According to RPBE//r2SCAN+rVV10, the ligand transfer F* + SiCl4 → Cl* + SiFCl3, which hands Cl to a top In atom (originally bonded to 6 F; already with 1 Cl in place of as many F) on InF3 surface with (01-12) orientation (A = 1.17 nm² per surface cell) (remark: not checked against measurements; other bonds change too) has an energy of reaction from the isolated reactants to the adsorbed products, without desorption of 0.26 eV.
According to HSE06 ΔSCF, a Si atom (bonded to 3 O at 1.58 to 1.62 Å and 1 Cl at 2.01 Å; bonded to the added Cl; 4.2 Å into the amorphous SiO2 from the interface) at a Si dangling bond (backed by three O) with added Cl (charge 0; 4.6 Å into the amorphous SiO2 from the interface) in a stack of SiO2 layer on the (110) surface of silicon (remark: atoms' shifts narrowly missed their lab check; one small model of the interface; the frozen core made Si's shifts 12% too large in test molecules) has a change in the same atom's Si 2p binding energy on introducing the defect of 0.55 eV.
At the r2SCAN+rVV10 level, the reaction O-H* + TiCp(NMe2)3 → O-Ti(NMe2)3* + CpH (first ligand exchange) on hydroxylated anatase-phase TiO2 (001), terminal OH site density 4.7 per nm² (lateral cell area of 1.28 nm²) (remark: this method missed its lab check on barriers; a barrierless path may exist; a lower path may exist) shows an apparent barrier referenced to separated reactants of 0.23 eV.
At the PBE0-D3(BJ)//ωB97X-D3(BJ) level, the gas-phase protolysis TaCl4I + HI → TaCl3I2 + HCl (remark: the same calculation in ωB97M-V missed its lab check on activation energies) shows an enthalpy of the singlet transition state relative to the separated reactants at 298 K of 13.1 kJ mol⁻¹.
At the r2SCAN on HSE06 geometries level, C on O's site next to Nb on Zr's site in monoclinic ZrO2 (P21/c) (charge -2, spin 1/2, on the O site with 4 Zr at a mean 2.21 Å, about C1 symmetry, nucleus: Nb with 1 C at 2.02 Å and 6 O at 2.10 to 2.33 Å, part of the defect and with the most spin) shows an atomic spin population (Voronoi partitioning) of 0.668 electrons.
According to r2SCAN, Ga on Zn's site next to a vacancy of Zn in wurtzite ZnO (P63mc) (net spin 2 μB at charge +1 and 1 μB at charge 0) (remark: less sure for a partly filled level; one charge would lose its carrier to a band; such values missed their lab check) has a lattice relaxation energy in charge state +1, starting from the relaxed structure of charge state 0 of 0.24 eV, a mean number of phonons emitted (Huang–Rhys factor) on relaxing in charge state +1 from the charge 0 geometry of 4.0, an effective phonon energy ħΩ in charge state +1, along the +1/0 configuration coordinate of 28 meV, a lattice relaxation energy in charge state 0, starting from the relaxed structure of charge state +1 of 0.24 eV, a mean number of phonons emitted (Huang–Rhys factor) on relaxing in charge state 0 from the charge +1 geometry of 4.0 and an effective phonon energy ħΩ in charge state 0, along the +1/0 configuration coordinate of 29 meV.
According to HSE06, Al-site Ti with added H close to the a-Al2O3/a-InGaZnO4 interface (a-Al2O3 side of interface 1, d = 1.3 Å) (remark: one site in one model; the passivant doesn't stay bonded at the defect; its depth differs with its charge) has a net spin moment of the cell at charge +1 of 1 μB and a maximum on-site spin moment from Hirshfeld partitioning, on Ti, charge state +1 of 0.89 μB.
According to ωB97M-V//ωB97X-D3(BJ), gaseous ZrPh(OMe)3 (name: trimethoxo(phenyl)zirconium) (remark: not checked against measurements; the ion is at best metastable) has an adiabatic electron affinity of -0.14 eV and an anion VDE of 0.80 eV.
At the B3LYP-D4/C-PCM level, intermediate 2 for HF/H3O⁺ cleavage of the Si–N bond of Si(NHSiH3)(OH)2–NHSiH3, a cluster model of silicon nitride, in water (3 further explicit waters, etchant at 1 mol/L, its parts already together, associative path; at this point: adduct) shows an entering group–reaction centre–leaving group bond angle of 176 deg.
According to LAK ΔSCF on r2SCAN geometries, a Ti atom (bonded to 5 N at 2.05 to 2.16 Å; 2.2 Å from the defect's centre; 4.3 Å into the electrode from the electrode's other outer plane) at an N vacancy (4.3 Å into the electrode from the electrode's outer plane) in a stack of amorphous Al2O3 between TiN(001) electrodes with 5.2 more O per nm² (remark: atoms' shifts narrowly missed their lab check; one small model of the interface; the stack has a lower, rebuilt form) has a Fermi-level-referenced Ti 2p3/2 binding energy (calibrated with one measured line) of 454.64 eV and a Ti 2p XPS peak shift on the binding-energy scale, measured from the mean position inside the defect-free electrode of -0.27 eV.
At the r2SCAN-D4/SMD//B3LYP-D4 with no outer waters level, the aqueous conversion of [Cr(C6H4O2)2(H2O)2]⁻ (octahedral, quartet, ligand bound by 4 phenolic O) to [Cr(C6H4O2)(C6H5O2)(OH)(H2O)2]⁻ (octahedral, quartet, ligand bound by 3 phenolic O, protonated at phenolic O) (balanced by liquid water; ligand, in any protonation state: catecholate) (remark: not checked against measurements) shows a ΔG⦵ at 25 °C of 33.2 kJ mol⁻¹.
At the r2SCAN+rVV10 on rev-vdW-DF2 geometries level, an ordered monolayer of the alkene C8H7F9 (Si-H* + R-CH=CH2 → Si-CH2CH2R*, R = 1H,1H,2H,2H-perfluorohexyl) on (111) face of Si with one Si–H bond per top-layer atom (molecular coverage 2.61 nm⁻², 1 per periodic cell) (remark: not checked against measurements) shows an average reaction energy per adsorbate (uncoated surface and gas as reference, negative = favourable) of -1.93 eV.
At the ωB97X-D3(BJ) level, the gas-phase oxidative addition NiCl2 + CH3CH2I → Ni(C2H5)Cl2I (remark: spin-contaminated; a ground state's spin is unsure; a species has a lower, rearranged form) shows a product C-I distance for the bond that was broken of 3.63 angstrom, a Mayer bond order of the broken C-I bond in the product of 0.00, a length of the newly formed Ni–C bond in the product of 2.00 angstrom, a Mayer bond order of the product's new nickel–carbon bond of 0.72, a length of the newly formed Ni–I bond in the product of 2.61 angstrom and a Mayer bond order of the product's new nickel–iodine bond of 0.57.
At the rev-vdW-DF2 level, an ordered monolayer of the carboxylic acid C12H22O2 (R-COOH → RCOO* + ½ H2, R = undec-10-enyl) on clean Ru(0001) (molecular coverage 4.54 nm⁻², 2 per periodic cell) (remark: this kind of calculation missed its lab check) shows a molecular layer thickness, taken as the vertical distance from the uncoated surface's top atom to the layer's top atom, H not counted of 13.6 angstrom.
According to r2SCAN+rVV10//rev-vdW-DF2, the reaction N2H4* → NH2NH* + H* on Rh(211) precovered with 1.7 (MeCp) per nm² (1.78 nm² cell) (remark: the same calculation in rev-vdW-DF2 missed its lab check on clean surfaces' barriers; the layer has a lower arrangement that the search missed; any barrier to entering the layer is left out; the slab's lower magnetic state isn't used) has a saddle-point energy with respect to the gaseous reactant of -0.97 eV.
At the DD-r2SCAN level, N on O's site next to interstitial Li in alpha-quartz SiO2 (P3221) (in its lowest form at each charge) (remark: not checked against measurements) shows a donor level (+/0) above Ev of 4.17 eV, a pressure derivative of the (+1/0) level position above the valence-band maximum of 26 meV/GPa and a d[EC − ε(+1/0)]/dP of 103 meV/GPa.
At the ωB97M-V/C-PCM//B3LYP-D4 level, aqueous-phase Si–Si bond scission in the SiH(SiH3)F-SiH3 cluster model of Si through acid hydrolysis by H3O⁺ (3 added explicit waters, c(etchant) = 1 mol/L, direct no-adduct path instead of the lowest path located) (remark: this method missed its lab check; probably too high, as the hydronium must stay beside the bond) shows a free energy of activation ΔG_act (25 °C, max. rise from reactants or any prior minimum) of 192.1 kJ mol⁻¹.
At the ωB97M-V//ωB97X-D3(BJ) level, the prereaction complex for the ligand exchange RhCl(PF3)2(g) + SiH2I2(g) → RhI(PF3)2(g) + SiH2ClI(g) (singlet state) (remark: not checked against measurements) shows a H_rel (298 K, separated reactants as zero) of -93.0 kJ mol⁻¹.
At the r2SCAN-D4/SMD//B3LYP-D4 with no outer waters level, the aqueous conversion of [Ba(C4H4O6)(H2O)6] (distorted tricapped trigonal prismatic, singlet, ligand bound by 2 alcohol OH and 1 carboxyl O, protonated at coordinated alcohol O ×2) to [Ba(C4H4O6)(H2O)7] (bicapped square antiprismatic, singlet, ligand bound by 2 alcohol OH and 1 carboxyl O, protonated at coordinated alcohol O ×2) (balanced by liquid water; ligand, in any protonation state: L-tartrate) (remark: not checked against measurements) shows a ΔG⦵ at 25 °C of 16.4 kJ mol⁻¹.
According to r2SCAN+rVV10, a neutral Sb atom on As's site in clean GaAs(001)-c(4×4)β, strained by −3.0% in its plane (lateral cell area of 1.20 nm²) (remark: this method missed its lab check) has a ΔE_seg from layer 8 to the top layer (negative values favour segregation) of -0.96 eV, a segregation energy from the eighth atomic layer to the second atomic layer (a fourfold site next to two anions) (negative if favourable) of -0.44 eV, a segregation energy from the eighth atomic layer to the second atomic layer (a threefold site next to one anion) (negative if favourable) of -0.58 eV, a segregation energy from the eighth atomic layer to the fourth atomic layer (negative if favourable) of -0.18 eV and an energy of segregation from the 8th to the 6th atomic layer (negative when favoured) of 0.03 eV.
According to ωB97M-V/C-PCM//B3LYP-D4 with no outer waters, the aqueous equilibrium [Mo(OH)4(H2O)2] + H4SiO4 ⇌ [Mo(H3SiO4)(OH)3(H2O)] + 2 H2O (ligand, in any protonation state: silicate) (remark: not checked against measurements, and ωB97M-V/SMD's mean absolute error on binding constants is 9.3 log units) has a log K value for the reaction at 25 °C of 3.8.
At the PW6B95-D3(BJ)//ωB97X-D3(BJ) level, the pre-abstraction complex for AlH(CH3)2 + Br → AlH(CH2)(CH3) + HBr (gas phase) (doublet state) (remark: not checked against measurements) shows a H_rel (298 K, separated reactants as zero) of -131.4 kJ mol⁻¹.
At the rev-vdW-DF2 level, the rearrangement cyclo[C(CH3)N(CH3)SiN(CH3)]* → SiN(C(CH3)(NCH3))(CH3)* on Ni (111) (remark: this method missed its lab check) shows an intrinsic activation energy of the surface step, from the adsorbed reactant of 0.41 eV.
According to RPBE ΔSCF on r2SCAN+rVV10 geometries, a surface Al atom (bonded to 9 Al, and to Ta of the adsorbate; level with the adsorbate-free surface's top heavy atom) beside intact adsorbed TaCl5 on clean Al(111) (surface coverage 0.91 nm⁻²) (remark: its lab check passed, but had no case like this) has an Al 2p3/2 BE (vs. EF, one-point calibration to experiment) of 72.48 eV and an Al 2p3/2 binding energy shift relative to the substrate peak of -0.16 eV.
According to a mean-field microkinetic model on rev-vdW-DF2 (worse than guessing on published processes), Si-terminated NiSi2(111) under thermal ALD of NiSi2 with Ni(C3H5)(C5H5), SiHCl3 and H2 pulses in that sequence (doses: 10 Pa for 2 s then 100 Pa for 10 s then 100 Pa for 10 s, with 5 s purges) (remark: this model missed its lab check; growth from the precursor alone may be false; the model has no sink for the precursor's carbon, so any that stays limits growth; saturation is unsure, as dense layers rebuild the surface; no growth of NiSi2; that may be false, as this functional puts deposition too far uphill) has a net number of Ni atoms deposited per unit area per cycle at 100 °C of 0.0066 atoms/nm² and a net number of Si atoms deposited per unit area per cycle at 100 °C of 0.00 atoms/nm².
At the PBEsol on rescaled r2SCAN geometries level, a freestanding nanowire (growth direction [100], diameter 0.81 nm) of Al3Zr (I4/mmm) (D0₂₃ structure, 12 atoms per repeat unit, composition Al9Zr3) (remark: functionals differ widely on its moments; its moments gain little, and may vanish with more k-points) shows a density of states at the Fermi level of 0.818 states/(eV atom).
According to r2SCAN, a Zn atom (bonded to 5 O; to 4 O without the defect; 3.55 Å from the defect) at an O vacancy holding one H (charge -1; as H on metal; the missing O was bonded to 1 In and 2 Ga; nearest metals Ga at 1.7 Å, Ga at 1.8 Å, In at 2.4 Å, Zn at 2.8 Å and Zn at 3.2 Å) in amorphous InGaZnO4 (remark: not checked against measurements; a learned potential made the glass; metals trap two of the electrons, and in HSE06 such forms are almost never as stable as charge +1; without the cell's charged background, about 0.2 eV higher per unit of positive charge; with the core hole its sign may differ) has an initial-state chemical shift of the Zn 1s binding energy from its mean in the defect-free film of 0.23 eV and an initial-state ΔBE(Zn 1s) vs. the same atom without the defect of -0.14 eV.
According to rev-vdW-DF2, the reaction Ti(N(CH3)2)2Cl2* → Ti(CH3NCH2)(N(CH3)2)Cl2* + H* on Si-terminated C54-TiSi2(111) precovered with 5.1 I per nm² (lateral cell area: 1.36 nm²) (remark: this method missed its lab check on clean surfaces' barriers) has an intrinsic activation energy of the surface step, from the adsorbed reactant of 1.24 eV and a saddle-point energy with respect to the gaseous reactant of 0.62 eV.
At the r2SCAN level, interstitial Ag in zinc-blende GaAs (F-43m) (in its lowest form at each charge) shows an elastic dipole P at charge +1, Fermi level at the valence band maximum, with Pij = P δij (positive for expansion of the host) of 8.2 eV.
According to r2SCAN on HSE06 geometries, the N_O–Ca_Al pair in sapphire (Al2O3) (charge +1, spin 1/2, about C1 symmetry, nucleus: O with 1 N at 1.42 Å and 2 Al at 1.87 to 2.07 Å, 1.42 Å from the atom with the most spin) (remark: this charge is never the stable one) has a ¹⁷O NQCC of -13.7 MHz and an atomic spin population (Voronoi partitioning) of 0.075 electrons.
According to HSE06, nitrogen on the oxygen site near the interface of a-SiO2 on a-InGaZnO4 (interface 1, depth 6.5 Å into a-InGaZnO4, CN(Ga) = 1, CN(In) = 1, CN(Zn) = 1) (remark: one site in one model; this method missed its lab check) has an isotropic 14N hyperfine splitting constant of the atom bearing the most spin density, in the +2 charge state of 35.9 MHz.
According to r2SCAN, an O atom (bonded to 2 In and 1 Ga; 3.02 Å from the defect) at interstitial H (charge +1; as a hydroxyl; nearest metals Ga at 2.6 Å, In at 2.7 Å, In at 2.8 Å, In at 2.8 Å and Ga at 3.1 Å) in amorphous In-Ga-O with In:Ga = 2:1 (remark: not checked against measurements; a learned potential made the glass; without the cell's charged background, about 0.2 eV higher per unit of positive charge; with the core hole its sign may differ) has an initial-state chemical shift of the O 1s binding energy from its mean in the defect-free film of -0.01 eV and an initial-state ΔBE(O 1s) vs. the same atom without the defect of 0.04 eV.